Q: What does DFT (r2SCAN) give for Mo2P3 (Cmc21)?
A: The formation energy is -0.53 eV atom⁻¹.